First-principles data

tetragonal CSe2 [P42/mnm], external pressure of 2 GPa | HSE06+D3 | lattice constant a 5.206 Å | lattice constant c 5.856 Å | density 3.556 g/cm³ | mean distance to the nearest neighbour 1.681 Å | shortest distance from C to its first shell of neighbours 1.681 Å | longest distance from C to its first shell of neighbours 1.681 Å